compound	space group	theory	result	lab value
lithium hexafluorosilicate	P321, No. 150	hybrid DFT (HSE06)	calculated minimum vertical gap between the valence and conduction bands 11.15 eV	-
BaAgP	P6₃/mmc, No. 194	DFT (r2SCAN)	calculated minimum vertical gap between the valence and conduction bands 0.79 eV	-
Ba2SbI	R-3m	hybrid DFT (HSE06)	calculated minimum vertical gap between the valence and conduction bands 1.60 eV	-
ZrRhSb	F-43m	hybrid DFT (HSE06)	calculated minimum vertical gap between the valence and conduction bands 2.51 eV	-
NaTlO2	R-3m	hybrid DFT (HSE06)	calculated minimum vertical gap between the valence and conduction bands 1.95 eV	-
KMgAs	P4/nmm, No. 129	hybrid DFT (HSE06)	calculated minimum vertical gap between the valence and conduction bands 2.00 eV; calculated band gap including spin-orbit coupling 1.86 eV	-
NiAs-type beryllium selenide	-	hybrid DFT (HSE06)	calculated minimum vertical gap between the valence and conduction bands 3.26 eV; calculated band gap including spin-orbit coupling 1.01 eV; D_calc 5.00 g cm⁻³; E_hull (compound itself excluded from the hull) 545 meV atom⁻¹	BeSe (F-43m): band gap 4.2 eV; BeSe (sphalerite, F-43m): density 4.315 g/cm³; BeSe (zincblende, F-43m): smallest direct gap 5.5 eV (direct gap at zone centre)
Sr₂BiBr	R3̄m, No. 166	r²SCAN+rVV10	calculated minimum vertical gap between the valence and conduction bands 0.94 eV	-